MgAs2Te4 (R-3m) / r2SCAN+rVV10 / average Bader volume of Mg: 6.7 Å3 / average Bader volume of As: 20.5 Å3 / average Bader volume of Te: 36.9 Å3
CaIr2 (P63/mmc) / r2SCAN / average Bader volume of Ca: 12.0 Å3 / average Bader volume of Ir: 20.5 Å3
Sr2GeS8O28 (P21/c) / r2SCAN / average Bader volume of Sr: 16.8 Å3 / average Bader volume of Ge: 5.8 Å3 / average Bader volume of S: 3.8 Å3 / average Bader volume of O: 16.0 Å3
RbKCdH4 (Cmcm) / r2SCAN / average Bader volume of Rb: 30.4 Å3 / average Bader volume of K: 24.0 Å3 / average Bader volume of Cd: 27.5 Å3 / average Bader volume of H: 15.2 Å3
Sr3Ta2O8 (C2/c) / r2SCAN / average Bader volume of Sr: 17.4 Å3 / average Bader volume of Ta: 9.8 Å3 / average Bader volume of O: 15.9 Å3
CuInSiS4 (I-4) / r2SCAN / average Bader volume of Cu: 14.1 Å3 / average Bader volume of In: 18.6 Å3 / average Bader volume of Si: 5.8 Å3 / average Bader volume of S: 28.5 Å3
Co2PtSb6 (P-31m) / r2SCAN / average Bader volume of Co: 13.5 Å3 / average Bader volume of Pt: 23.6 Å3 / average Bader volume of Sb: 24.1 Å3
Zn2ScAsO6 (C2/c) / r2SCAN / average Bader volume of Zn: 10.3 Å3 / average Bader volume of Sc: 8.4 Å3 / average Bader volume of As: 6.0 Å3 / average Bader volume of O: 12.5 Å3
K3Y3ZrSe8 (R-3m) / r2SCAN+rVV10 / average Bader volume of K: 21.6 Å3 / average Bader volume of Y: 15.1 Å3 / average Bader volume of Zr: 13.7 Å3 / average Bader volume of Se: 38.7 Å3
Ba2BiSb (Amm2) / r2SCAN+rVV10 / average Bader volume of Ba: 31.2 Å3 / average Bader volume of Bi: 50.9 Å3 / average Bader volume of Sb: 48.9 Å3
Ba3NbF10 (Cmcm) / r2SCAN / average Bader volume of Ba: 23.4 Å3 / average Bader volume of Nb: 10.2 Å3 / average Bader volume of F: 13.9 Å3
NdFe4B4 (P42/n) / r2SCAN / average Bader volume of Nd: 17.4 Å3 / average Bader volume of Fe: 10.4 Å3 / average Bader volume of B: 9.7 Å3